formula, symmetry, theory, result
Ga3SbAs2, P3m1, DFT (PBE), elastic constant C44 31.04 GPa; Hill-averaged Poisson ratio 0.241; HV (empirical estimate) 5.042 GPa; longitudinal wave velocity of the polycrystalline aggregate 4.361 km/s; vt (polycrystal) 2.548 km/s; Debye temperature ΘD from the average sound velocity 284.4 K
Al4Cu2Ni3Ir, P3m1, PET-OMat-S (machine-learned potential), elastic constant C44 42.42 GPa
CrZrNbN3, P3m1, MACE-MPA-0 (machine-learned potential), elastic constant C44 135.6 GPa; frequency of the highest optical mode at Γ in the computed cell 491.7 cm-1; Hill-averaged Poisson ratio 0.322; longitudinal wave velocity of the polycrystalline aggregate 7.328 km/s; vt (polycrystal) 3.755 km/s; Debye temperature ΘD from the average sound velocity 572.5 K
Zn2SnSiO6, R3, SevenNet-l3i5 (machine-learned potential), elastic constant C44 10.78 GPa; Hill-averaged Poisson ratio 0.386
PbHfSr2O6, P4/mmm, SevenNet-l3i5 (machine-learned potential), elastic constant C44 56.04 GPa
Mn2ReCSn, P4/mmm, MACE-MPA-0 (machine-learned potential), elastic constant C44 46.91 GPa; Hill-averaged Poisson ratio 0.294; longitudinal wave velocity of the polycrystalline aggregate 4.440 km/s; vt (polycrystal) 2.400 km/s; Debye temperature ΘD from the average sound velocity 340.5 K
Ge3Sb4, P63/m, PET-MAD-S 1.6 (machine-learned potential), elastic constant C44 9.33 GPa; Hill-averaged Poisson ratio 0.354; longitudinal wave velocity of the polycrystalline aggregate 2.890 km/s; vt (polycrystal) 1.373 km/s; Debye temperature ΘD from the average sound velocity 141.9 K
PtNiSn2, P-3m1, PET-OMat-S (machine-learned potential), elastic constant C44 62.51 GPa; Hill-averaged Poisson ratio 0.337; longitudinal wave velocity of the polycrystalline aggregate 4.022 km/s; vt (polycrystal) 1.994 km/s; Debye temperature ΘD from the average sound velocity 249.2 K
Fe6PtPd5, P4/mmm, MACE-MPA-0 (machine-learned potential), elastic constant C44 97.39 GPa
W2Hf3Si3, P63/mcm, MACE-MPA-0 (machine-learned potential), elastic constant C44 61.10 GPa
CuCdO2, P4/mmm, PET-OMat-S (machine-learned potential), elastic constant C44 31.63 GPa; Hill-averaged Poisson ratio 0.397; longitudinal wave velocity of the polycrystalline aggregate 4.992 km/s; vt (polycrystal) 2.067 km/s; Debye temperature ΘD from the average sound velocity 305.2 K
beta-tritin tetranitride, P63/m, MACE-MPA-0 (machine-learned potential), elastic constant C44 27.90 GPa